DFT results

At the HISS level, a V_O–N pair near the Al2SiO5/GaN(0001) heterointerface (GaN(0001)/a-Al2SiO5, Ga face, interface 1, distance 0.8 Å into a-Al2SiO5) (remark: one site in one model; a lower structure may be missing; not checked against measurements) shows an energy change upon passivation, with atoms supplied by or released as N2 molecules and the Fermi energy at the center of the GaN bandgap (negative when exothermic) of 1.57 eV and a reaction energy of passivation by NH3 with 3/2 H2 released (negative if exothermic), EF at mid-gap of GaN of 2.80 eV. At the DFT-r2SCAN level, an O vacancy with added N near the interface of Al2O3 on 4H-SiC(0001) (0.8 Å into the amorphous Al2O3 from interface 1, the Si face, (0001), of 4H-SiC against Al2O3) (remark: one site in one model; includes a wider rearrangement of the stack; not checked against measurements) shows a passivation energy E_pass vs. N2 molecules at EF = Ev + Eg/2 of 4H-SiC (exothermic if negative) of -1.84 eV and a ΔEr of passivation by NH3 releasing 3/2 H2 (ΔEr < 0 exothermic), EF = midgap of 4H-SiC of -0.85 eV. At the DFT-HSE06 level, an O vacancy with added N near the interface of amorphous Al2O3 on β-Ga2O3(-201) (1.1 Å into the amorphous Al2O3 from interface 1) (remark: one site in one model; a lower structure may be missing; not checked against measurements) shows a passivation reaction energy (negative if exothermic) exchanging atoms with N2 molecules (Fermi level at mid-gap of β-Ga2O3) of 1.31 eV and a passivation reaction energy (negative if exothermic) from NH3, releasing 3/2 H2 (Fermi level at mid-gap of β-Ga2O3) of 2.43 eV. According to HSE06+D3(BJ), an S vacancy with added N near the interface of amorphous SiO2 on monolayer MoS2 (1.5 Å into the monolayer MoS2 from interface 1) (remark: one site in one model; not checked against measurements) has a passivation reaction energy (negative = exothermic) with N2 molecules as the reservoir, EF at mid-gap of monolayer MoS2 of -1.20 eV and a passivation reaction energy (negative if exothermic) from NH3, releasing 3/2 H2 (Fermi level at mid-gap of monolayer MoS2) of -0.09 eV.